Simulation summary

PBE0-D4//rev-vdW-DF2 run on sublimation 1/2 Al2(C4H10NO)2(Me)4(s) → AlC6H16NO(g) (C4H10NO has SMILES CNCCC[O-]), molecular crystal in the P21/c structure, primitive cell of 2 formula units (remark: the same calculation in rev-vdW-DF2 missed its lab check on differences between like compounds) finished: static sublimation energy without vibrational contributions = 117.6 kJ/mol, enthalpy of sublimation at 298 K = 111.0 kJ/mol
RPBE run on platinum volume diffusion in crystalline fcc copper (remark: the same calculation in r2SCAN missed its lab check) finished: Q = E_f + E_m (E_f = 0 if no defect must form) = 2.05 eV
r2SCAN run on D019 Ni3Zr, geometry optimized at the r²SCAN level finished: Sharvin conductance per unit area through the (0001) plane = 0.355 ×10¹⁵ S/m², Sharvin conductance per unit area through the (10-10) plane = 0.180 ×10¹⁵ S/m², Sharvin conductance per unit area through the (11-20) plane = 0.180 ×10¹⁵ S/m², Sharvin conductance per unit area through the (10-11) plane = 0.281 ×10¹⁵ S/m²
r²SCAN-D4//PBE0-D3(BJ) run on the gas-phase reaction Ga(NH2)3 → Ga(NH2)2 + NH2 (remark: not checked against measurements) finished: enthalpy of bond dissociation at 298 K = 349.3 kJ/mol
PBEsol run on Ru vacancy on Ru/Si-terminated Pnma Ru2Si(100), lowest-energy termination, no surface reconstruction (remark: the same calculation in r2SCAN missed its lab check on pure metals' adatoms; a lower path may exist; a lower form of the defect may exist; may depend on the cell's size; this ideal face wouldn't be stable in equilibrium) finished: E_m⊥, migration barrier perpendicular to the [010] direction = 2.97 eV, ΔE_mig (⊥ [010], relative to lowest metastable state on path) = 2.76 eV
CCSD(T)//ωB97X-D3(BJ) run on appearance of F⁺ from gaseous ReO2F2 under electron impact (co-products: ReO2F + 2 e⁻) (remark: not checked against measurements; some of this molecule's thresholds have a large triples correction) finished: thermochemical threshold at 0 K = 21.42 eV
r²SCAN+rVV10 run on t-Hf0.5Zr0.5O2 (112) slab in vacuum (P42/nmc, 8 cation layers), 3 NH-for-O substitution(s) per 37 Å² surface cell on each side, layer-by-layer Hf/Zr ordering, indices of the 3.6 × 3.6 × 5.2 Å bulk cell (remark: not checked against measurements) finished: ECoN in cation layer 1 from the surface (mean of both sides) = 5.4, ECoN in cation layer 2 from the surface (mean of both sides) = 6.3, ECoN in cation layer 3 from the surface (mean of both sides) = 6.8, ECoN in cation layer 4 from the surface (mean of both sides) = 6.6
r2SCAN run on rhombohedral Mo6SbS8 (#148), geometry optimized at the r²SCAN level finished: mean Fermi velocity v_F = 1.99 ×10⁵ m/s
LAK on r²SCAN geometries run on amorphous indium gallium oxide with an atomic In:Ga ratio of 2:1, In atom (neighbours O at 2.05, 2.12, 2.15 and 2.24 Å; nearest metal Ga at 3.06 Å; 1.89 Å from the defect) with the most spin in its sphere at an O vacancy (charge +1; the missing O was bonded to 4 In; nearest metals In at 1.9 Å, In at 2.1 Å, In at 2.3 Å, In at 2.5 Å and Ga at 3.4 Å) (remark: a learned potential made the glass; it may ionize in a larger cell; this form is never the stable one in HSE06) finished: local s spin magnetization inside the PAW sphere = 0.049 electrons, l = 1 projected spin population in the atom's PAW augmentation sphere = 0.028 electrons, d spin density integrated over the atom's PAW sphere = 0.006 electrons
TASK run on N on Si's site near the interface of Al2O3 on Si(001), 3.5 Å beneath the top (001) surface of Si in contact with Al2O3, interface 1 (remark: one site in one model; includes a wider rearrangement of the stack; the same calculation in HSE06 missed its lab check) finished: thermodynamic transition level ε(+1/0) relative to the Si valence band maximum = 0.42 eV
RPBE run on H impurity at the coincidence interface of (111)-oriented Ir and (0001)-oriented Ti, 1.02 nm² of interface per solute atom, supercell with 16:13 surface cells, rotation angle 13.9°, in-plane strains in Ti of 2.7% and 2.7% (remark: the same calculation in r2SCAN missed its lab check; an idealized interface, with no sites tried inside the Ti; the interface's composition is only metastable; a lower structure may exist; the conductor would break within itself first) finished: Rice-Wang change in work of separation per solute atom, solute on the Ir fracture surface (negative if embrittling) = 0.30 eV
optB88-vdW//rev-vdW-DF2 run on dissociation of adsorbed CCO into adsorbed C2 and O on Rh(211) (remark: not checked against measurements) finished: reaction energy relative to isolated adsorbed species, without coadsorbate interactions = 0.08 eV
vdW-DF2 run on phenol adsorbed on bare NiSi(010), in the setting Pnma, whose b is the shortest axis, molecular adsorption, coverage 0.89 nm⁻² (remark: the thin slab distorts; the surface is metastable, as it has a lower form) finished: closest bonding distance of adsorbate C to surface Si = 2.00 Å
LAK + Boltzmann transport with a constant relaxation time run on cubic NiSc (#221), geometry optimized at the r²SCAN level (remark: the same calculation in r2SCAN missed its lab check on Hall coefficients for a constant mean free path) finished: ordinary R_H (295 K, B → 0) = -0.203 ×10⁻¹⁰ m³/C
transition-state theory on r²SCAN+rVV10 run on methylated amorphous SiO2 with 2.8 Si-CH3/nm² and 1.4 OH/nm² (model of SiOCH), reaction O-H* + PCl3 → O-PCl2* + HCl, at a gas pressure of 10 Pa, in a 1.45 nm² simulation cell (remark: this method missed its lab check on sticking probabilities; one patch of a glass that a learned potential made; the slab may have a lower form) finished: log10 of the net rate per site in s⁻¹ at 150 °C, ignoring competing reactions = -12.0, log10 of the net rate per site in s⁻¹ at 250 °C, ignoring competing reactions = -9.8, log10 of the net rate per site in s⁻¹ at 350 °C, ignoring competing reactions = -8.3, log10 of the net rate per site in s⁻¹ at 450 °C, ignoring competing reactions = -7.2
r2SCAN run on amorphous InGaZnO4 of low density (4.75 g/cm³), Zn atom (neighbours O at 1.94, 1.95, 1.95 and 2.01 Å; nearest metal In at 2.95 Å), defect-free, quenched sample 7 (remark: not checked against measurements; a learned potential made the glass) finished: Zn 1s binding energy shift without final-state effects, relative to the Zn average in the defect-free film = -0.53 eV
r2SCAN run on amorphous 1:4:1 indium-gallium-zinc oxide, O atom (bonded to 2 Ga and 1 Zn; 2.76 Å from the defect) at an O vacancy (charge +2; the missing O was bonded to 1 In and 2 Ga; nearest metals Ga at 2.4 Å, In at 2.5 Å, Ga at 2.9 Å, Ga at 2.9 Å and Ga at 3.3 Å) (remark: not checked against measurements; a learned potential made the glass; without the cell's charged background, about 0.2 eV higher per unit of positive charge; with the core hole its sign may differ) finished: O 1s binding energy shift without final-state effects, relative to the O average in the defect-free film = 0.49 eV, O 1s binding energy shift in the initial-state approximation, relative to the same atom without the defect = 0.25 eV
r2SCAN run on cubic metallic silver (Ag) (#225), chromium on a silver site at a coherent twin boundary (CTB) on (111) (remark: this method missed its lab check) finished: Δγ per 1% of sites (dilute random solution estimate) = 0.2 mJ/m²
r²SCAN+rVV10 run on clean GaAs(001)-c(4×4)β, strained by +3.0% in its plane, reaction 2 As (top layer) → As2(g) + a dimer vacancy (desorption of a group V dimer) at the two atoms of one dimer (bare As and bare As), central dimer of the block, 1.35 nm² surface cell (remark: for the first to leave a perfect terrace) finished: change in zero-point energy on reaction to the separated products = -0.04 eV
LAK on r²SCAN geometries run on amorphous 2:1:1 indium-gallium-zinc oxide, O atom (bonded to 3 In; to 4 In without the defect; 3.02 Å from the defect) at an O vacancy holding two H (charge +2; as one H on metal and a hydroxyl; the missing O was bonded to 1 In, 1 Ga and 1 Zn; nearest metals Ga at 1.8 Å, Zn at 2.1 Å, In at 2.1 Å, Ga at 3.0 Å and Zn at 3.6 Å) (remark: such values missed their lab check; a learned potential made the glass; includes a lasting rearrangement of the glass) finished: ¹⁷O quadrupolar coupling constant C_Q = 3.77 MHz
transition-state theory on r²SCAN+rVV10 (no better than guessing on published processes) run on bare Mo(110) versus amorphous HfO2 with 6.7 F per nm², initial uptake of MoF6 with no inhibitor, precursor at 10 Pa (remark: this method missed its lab check on sticking probabilities; first steps on ideal surfaces, not a film's selectivity; one patch of a glass that a learned potential made; the limits are for a further step that takes 1 s or no time; the slab has a lower form; this approach missed its lab check on selectivity; uptake on Mo(110) may be too high) finished: lower limit of log10 of the uptake rate on Mo(110) over that on fluorinated HfO2 (550 °C) = 0.0, upper limit of log10 of the uptake rate on Mo(110) over that on fluorinated HfO2 (550 °C) = 2.5
r2SCAN run on InGaZnO4 (R3m) with Ca on 6.25% of the Zn sites (7.7×10²⁰ cm⁻³), crystal with Ga and Zn in separate layers, periodic array of neutral dopants, at the undoped r2SCAN lattice, no spin-orbit coupling (remark: the same calculation in HSE06 missed its lab check) finished: computed ΔE_g on doping (host-like band edges) = 0.085 eV
r²SCAN+rVV10 run on Si27C18O45H54 supercell representing low-k OSG (SiCOH) with 2 terminal methyls per 3 Si, one H2O molecule, transition state with a closest contact of 2.08 Å between two H atoms, at the bottleneck of one cell, centered 2.37 Å from the nearest atom of the glass before insertion (remark: the glass is a bond-switching model; a lower path may be missing) finished: ω_harm of the guest (7th highest mode, fixed host) = 90 1/cm
ωB97M-V//ωB97X-D3(BJ) run on the gas-phase dissociation CH2F → CHF + H (remark: not checked against measurements) finished: bond dissociation energy at 0 K = 3.98 eV